{"formula": "Li2MgZn", "sg": "No. 225", "xc": "isotropic Eliashberg theory in PBEsol", "superconducting Tc within the isotropic approximation to Eliashberg theory [K]": 0.9}
{"formula": "RhBe6", "sg": "No. 187", "xc": "isotropic Eliashberg theory in r2SCAN", "superconducting Tc within the isotropic approximation to Eliashberg theory [K]": 0.2}